Computed values

gas-phase dissociative ionization e⁻ + HfCl3(OEt) → HfCl2(OEt) + Cl⁺ + 2 e⁻ by B2GP-PLYP-D3(BJ)//ωB97X-D3(BJ) (remark: not checked against measurements) → thermodynamic threshold energy at 0 K 18.22 eV
Se-site Zr in free-standing 1T-ZrSe2 single layer by rev-vdW-DF2 (remark: a further charge may be stable) → ground-state charge for electron chemical potential at midgap 1 e
antipolar Pbca-ZrO2 with 6.25% of the host cations replaced by cerium, on a (111) polar-phase template at -1% epitaxial strain, in its own energetically favored orientation, one Zr30Ce2O64 quasirandom configuration by r²SCAN+rVV10 (remark: not checked against measurements) → shortest axis of the pseudocubic unit cell 5.053 Å, intermediate-length cell edge in the pseudocubic setting 5.090 Å, maximum pseudocubic lattice parameter 5.258 Å
Co substituting for Ru at the metastable form of the coincidence interface of RuAl(110) with O-terminated α-quartz SiO2(0001), 1 solute per 1.26 nm², 10:6 surface unit cell match, twist angle 0°, SiO2 strain 1.1% and -1% by RPBE (remark: not checked against measurements; an idealized interface, with no sites tried inside the SiO2; the partner has distorted; the clean interface may be only metastable; the host has moments that may be an artifact; the interface was relaxed in a higher electronic state; the solute relaxes over 1 Å off that site) → segregation energy at the most stable site, relative to a substitutional site in bulk RuAl (negative = favorable segregation) -0.77 eV
isolated N adatom on Cu(111) by r²SCAN+rVV10 → nearest-neighbor Cu distance at the lowest-energy site 1.82 Å, h_ad at the global-minimum site (zero at the clean surface's outermost atom) 1.07 Å, q_Bader at the most stable adsorption site -0.96 e, size of the adatom's Hirshfeld spin moment at its lowest-energy binding site 0.00 μB, energy of the hcp hollow relative to the fcc hollow 0.118 eV
ZrN in Fm-3m, no. 225, randomly distributed O_N substitutional defects, 2.9 defects per 100 lattice sites, i.e. 6% of the N sublattice by GGA-PBEsol → typical nearest-neighbour O–O separation 4.85 Å, typical distance d(O–N) to the closest N atom 3.19 Å, typical distance d(O–Zr) to the closest Zr atom 2.33 Å, typical nearest-neighbour N–N separation 3.21 Å, typical distance d(N–Zr) to the closest Zr atom 2.27 Å, typical nearest-neighbour Zr–Zr separation 3.17 Å
NH2/NH-terminated β-Si3N4(0001) (6.0 NH2 nm⁻², 6.0 NH nm⁻²), band of the N-H stretch of weakly hydrogen-bonded NH2 bonded to Hf and Si (one mode per cell) at the reacting site before the step N-HfCl3* + NH3 → N-HfCl2(NH2)* + HCl (earlier: HfCl4 binds at N-H and loses Cl as HCl), 1.5 nm² supercell by r²SCAN+rVV10 (remark: such values missed their lab check in r2SCAN+rVV10) → harmonic wavenumber 3320 cm⁻¹, harmonic frequency with H replaced by D 2412 cm⁻¹
slab model of the orthorhombic Pca21 Hf0.5Zr0.5O2 (011) surface (free-standing, 8 cation layers), polar axis c, Hf and Zr in alternate planes, at +1.5% biaxial strain, bare, faces named by its polarization as cut by r²SCAN+rVV10 (remark: not checked against measurements; the film left that phase as it relaxed, and what it became depends on the search) → average bond length in cation layer 1 from the positive polar surface 2.115 Å, average bond length in cation layer 2 from the positive polar surface 2.138 Å, average bond length in cation layer 3 from the positive polar surface 2.115 Å, average bond length in cation layer 4 from the positive polar surface 2.123 Å, average bond length in cation layer 5 from the positive polar surface 2.123 Å, average bond length in cation layer 6 from the positive polar surface 2.115 Å